Simulation summary

formula  space group  functional  speed of sound (longitudinal, polycrystalline) [km/s]  shear sound speed (polycrystalline) [km/s]  elastic Debye temperature θD [K]
RhCo2Ni  P4mm  DFT (PBEsol)  6.279  3.451  509.9
AgAl2CuS2Te2  P1  WC  4.470  2.148  250.6
AuCaLaZn  F-43m  PET-OMAD-S (machine-learned potential)  3.483  1.855  212.7
Co5MoPt6  Immm  DFT (PBEsol)  5.167  2.857  400.6
AlIrRhW  I4/mmm  HSE06 hybrid DFT  5.897  3.403  468.3
Mg3ZrTa2Zn3Sn3  P-1  r2SCAN meta-GGA  4.597  2.604  325.9
Fe4GaInY4  C2/m  DFT (PBEsol)  4.696  2.497  309.2
Cr21NbV2  C2/m  DFT (PBEsol)  7.428  3.926  578.3
Ag3NaS3SeZr  R3m  GAM  3.016  1.600  174.8
AsN2PSr4Zn2  Pm  DFT (PBEsol)  4.712  2.729  323.5
Al4P3Sb  P-43m  r2SCAN meta-GGA  6.858  3.914  458.4
Bi2Ga4PSb  P-42m  DFT (PBEsol)  3.692  2.047  224.6
AgCu10Pt  I4/mmm  DFT (PBEsol)  4.720  2.171  317.1
CoGeSn  F-43m  MACE-MPA-0 (machine-learned potential)  4.252  2.087  268.9
La4PdRh3  Cm  DFT (PBEsol)  3.573  1.515  179.2
Na3SeH  Pm-3m  r2SCAN meta-GGA  4.758  2.959  369.1